Q: What does DFT-PBEsol give for W2IrCu (I4/mmm, #139) (remark: without LO-TO splitting)?
A: The highest-frequency Γ mode without LO–TO splitting is 217 1/cm.

Q: What does DFT-PBEsol give for Mg2CdZnTe4 (I-4) (remark: without LO-TO splitting)?
A: The highest-frequency Γ mode without LO–TO splitting is 259 1/cm.

Q: What does DFT-PBEsol give for antiperovskite Co4N (+1% strain applied along the [111] axis) (remark: without LO-TO splitting)?
A: The highest-frequency Γ mode without LO–TO splitting is 649 1/cm.

Q: What does SG4 give for CaYNi2 (P4/mmm, #123) (remark: without LO-TO splitting)?
A: The highest-frequency Γ mode without LO–TO splitting is 218 1/cm.

Task: estimate the PET-MAD-S 1.6 (machine-learned potential) result for SrInF6 (Fm-3m, #225) (remark: without LO-TO splitting).
Answer: highest-frequency Γ mode without LO–TO splitting 524 1/cm

Task: estimate the DFT-PBEsol result for KLiZnS2 (I-4m2, #119) (remark: without LO-TO splitting).
Answer: highest-frequency Γ mode without LO–TO splitting 434 1/cm

Task: estimate the HSE12 result for ScZr2Al (P4/mmm) (remark: without LO-TO splitting).
Answer: highest-frequency Γ mode without LO–TO splitting 247 1/cm

Q: What does hybrid DFT (HSE06) give for LiAgZnSiSe4 (I-4) (remark: without LO-TO splitting)?
A: The highest-frequency Γ mode without LO–TO splitting is 434 1/cm.

Q: What does DFT (LDA) give for ZnBiBr (Cmcm, #63) (remark: without LO-TO splitting)?
A: The highest-frequency Γ mode without LO–TO splitting is 198 1/cm.

Task: estimate the DFT (LDA) result for Pb3CGe2 (I-4m2) (remark: without LO-TO splitting).
Answer: highest-frequency Γ mode without LO–TO splitting 426 1/cm

Task: estimate the DFT (r2SCAN) result for ordered In0.6Ga0.4Sb (R3m, #160) (remark: without LO-TO splitting).
Answer: highest-frequency Γ mode without LO–TO splitting 213 1/cm

Q: What does PET-OMat-S (machine-learned potential) give for ZrTi2Pt3Si3 (P3m1, #156) (remark: without LO-TO splitting)?
A: The highest-frequency Γ mode without LO–TO splitting is 333 1/cm.

Q: What does DFT-PBEsol give for Li2HgS2 (I4/mmm) (remark: without LO-TO splitting)?
A: The highest-frequency Γ mode without LO–TO splitting is 370 1/cm.

Q: What does PET-OMAD-S (machine-learned potential) give for hexagonal Na3P (P63/mmc) (remark: without LO-TO splitting)?
A: The highest-frequency Γ mode without LO–TO splitting is 231 1/cm.

Task: estimate the DFT (r2SCAN) result for Be2Hg2ZnS5 (I-4m2, #119) (remark: without LO-TO splitting).
Answer: highest-frequency Γ mode without LO–TO splitting 569 1/cm

Task: estimate the DFT-PBEsol result for ZrRuAl2 (F-43m, #216) (remark: without LO-TO splitting).
Answer: highest-frequency Γ mode without LO–TO splitting 342 1/cm

Task: estimate the DFT (r2SCAN) result for CaIn2TiO6 (R3) (remark: without LO-TO splitting).
Answer: highest-frequency Γ mode without LO–TO splitting 644 1/cm

Task: estimate the hybrid DFT (HSE06) result for V4Cr (I4/m) (remark: without LO-TO splitting).
Answer: highest-frequency Γ mode without LO–TO splitting 283 1/cm

Task: estimate the N12 result for FePdPt2 (P4/mmm, #123) (under uniaxial strain of +1.5% in the [110] direction, other dimensions fixed) (remark: without LO-TO splitting).
Answer: highest-frequency Γ mode without LO–TO splitting 206 1/cm

Q: What does DFT-PBEsol give for LaZrTaO6 (P-31c, #163) (remark: without LO-TO splitting)?
A: The highest-frequency Γ mode without LO–TO splitting is 727 1/cm.

Task: estimate the PET-OMat-S (machine-learned potential) result for ordered PbSnS0.5Se1.5 (Pmm2, #25) (+1.5% strain applied along the [010] axis) (remark: without LO-TO splitting).
Answer: highest-frequency Γ mode without LO–TO splitting 184 1/cm

Q: What does DFT (r2SCAN) give for ordered Hg0.25Zn0.75S0.5Te0.5 (R3m, #160) (remark: without LO-TO splitting)?
A: The highest-frequency Γ mode without LO–TO splitting is 326 1/cm.

Q: What does DFT-PBEsol give for Sc2YGaN4 (C2/m, #12) (remark: without LO-TO splitting)?
A: The highest-frequency Γ mode without LO–TO splitting is 629 1/cm.

Task: estimate the DFT (r2SCAN) result for HfS (I41md, #109) ((001) plane strained biaxially by -3%) (remark: without LO-TO splitting).
Answer: highest-frequency Γ mode without LO–TO splitting 369 1/cm

Task: estimate the DFT (r2SCAN) result for CaMg2Se3 (Immm, #71) (remark: without LO-TO splitting).
Answer: highest-frequency Γ mode without LO–TO splitting 249 1/cm

Task: estimate the PET-OMat-S (machine-learned potential) result for Sr3STe2 (P-3m1) (remark: without LO-TO splitting).
Answer: highest-frequency Γ mode without LO–TO splitting 199 1/cm

Task: estimate the DFT (r2SCAN) result for V2Pt (Fmmm) (on the lattice of V2Ni) (remark: without LO-TO splitting).
Answer: highest-frequency Γ mode without LO–TO splitting 378 1/cm

Q: What does DFT-PBEsol give for CaO2 (C2/c, #15) (+3% strain applied along the [010] axis) (remark: without LO-TO splitting)?
A: The highest-frequency Γ mode without LO–TO splitting is 886 1/cm.

Task: estimate the DFT-PBEsol result for K2Li4LaAcAs4 (C2/m) (-0.5% biaxial strain in the (001) plane) (remark: without LO-TO splitting).
Answer: highest-frequency Γ mode without LO–TO splitting 389 1/cm

Task: estimate the MACE-MPA-0 (machine-learned potential) result for FeGa (P6/mmm, #191) (remark: without LO-TO splitting).
Answer: highest-frequency Γ mode without LO–TO splitting 291 1/cm

Task: estimate the PET-MAD-S 1.6 (machine-learned potential) result for BeZn4S4Te (R3m, #160) (remark: without LO-TO splitting).
Answer: highest-frequency Γ mode without LO–TO splitting 603 1/cm

Q: What does hybrid DFT (HSE06) give for Fr2CsAuF6 (Fm-3m) (remark: without LO-TO splitting)?
A: The highest-frequency Γ mode without LO–TO splitting is 462 1/cm.